Calculated properties

Q: What does PBEsol give for trigonal Au2Cu2Mo [P-3m1, #164]?
A: The mean atomic volume is 14.7 Å³ per atom.

Q: What does Stillinger-Weber (force field) give for trigonal Zn3HgSe2Te2 [P3m1, #156] ([11-20] axis strained uniaxially by +1.5%)?
A: The mean atomic volume is 26.7 Å³ per atom.